diamond (C), Al–N complex (Al_C–N_C), charge +1, spin 1/2, about Cs symmetry, nucleus: C with 4 C at 1.49 to 1.56 Å, 1.49 Å from the atom with the most spin, mean of 2 alike by DD-PBE0 on HSE06 geometries (remark: probably depends on the cell's size) → isotropic ¹³C hyperfine coupling a -5.57 MHz, axial ¹³C hyperfine coupling b (A∥ = a + 2b) 1.98 MHz, net spin on the atom (in its Voronoi cell) 0.008 electrons
4H-SiC (space group P6_3mc), Si self-interstitial, 4H polytype, charge +1, spin 1/2, about C1 symmetry, nucleus: C with 4 Si at 1.87 to 1.90 Å, 6.64 Å from the atom with the most spin by HSE06 (remark: this charge is never the stable one; probably depends on the cell's size; sensitive to the k-mesh; rough, as it's sensitive to the k-mesh) → isotropic ¹³C hyperfine coupling a 29.6 MHz, axial ¹³C hyperfine coupling b (A∥ = a + 2b) -0.37 MHz